Computed values

DFT-HSE06 predicts that Y$_6$C$_3$SeS$_2$ [C2/m, #12] has a formation energy referenced to the R$\bar{3}$m phases of Y$_2$CS and Y$_2$CSe of 5.098 meV atom⁻¹.